DFT results

[r²SCAN] Cd2Pb3S3Se2 in R-3m, on the lattice of Mg2Pb3S3Se2: threshold energy for strong absorption (10 per micrometer) = 2.009 eV, optical reflectance for 589 nm light = 43.12 %, RI at 589 nm = 4.715, optical extinction coefficient at a wavelength of 589 nm = 0.705, RI at 193 nm = 1.147, optical extinction coefficient at a wavelength of 193 nm = 1.766
[rVV10] AsOF in Cc, +3% biaxial strain in the (100) plane: computed minimum direct band gap = 3.916 eV
[PET-OMat-S (machine-learned potential)] GeC2As4 in Pn-3m, no. 224: volume per atom = 76.4 Å^3/atom
[SevenNet-0+D3(BJ) (machine-learned potential)] BaAgSbO4 in P-42c (remark: without LO-TO splitting): highest phonon wavenumber at q = 0 (without LO–TO splitting) = 709 cm⁻¹
[r²SCAN] Ga5InP4Sb2 in Pmm2: volume per atom = 23.8 Å^3/atom
[v2-sregTM] La3Y3PSb5 in P1, no. 1: near-Fermi-level density of states (DOS, window half-width ≈ 0.4 eV) = 0.166 states/eV per atom
[PBEsol] TiPdGe in Pnma, +0.5% uniaxial strain along [001] (remark: doubtful: the average over energy may be far from the value at the Fermi level itself, and can even change the other way): near-Fermi-level density of states (DOS, window half-width ≈ 0.4 eV) = 0.473 states/eV per atom
[r²SCAN] Lu3PtAu2 in P4/mmm: near-Fermi-level density of states (DOS, window half-width ≈ 0.2 eV) = 0.512 states/eV per atom
[HSE06+D3] CClN in I4mm, no. 107, P = 2 GPa: threshold energy for strong absorption (10 per micrometer) = 7.800 eV, optical reflectance for 589 nm light = 5.826 %, RI at 589 nm = 1.636, optical extinction coefficient at a wavelength of 589 nm = 0.000, RI at 193 nm = 1.943, optical extinction coefficient at a wavelength of 193 nm = 0.000
[HSE06] MgB2GeO6 in R-3: volume per atom = 8.7 Å^3/atom
[TPSSh] alpha-tungstic oxide in P4/ncc, no. 130, +0.75% uniaxial deformation along [001]: computed minimum direct band gap = 1.831 eV, median of the optical transition energies = 5.486 eV; vs experiment: unstrained WO3 (P21/c): smallest direct gap 3.5 eV (direct optical gap, photoelectrochemical)
[r²SCAN] Tl3WO3F3 in R3, no. 146 (remark: doubtful: it relaxed to a cell whose proportions differ from the given one's by over 8%): effective mass of electrons = 0.74 m_0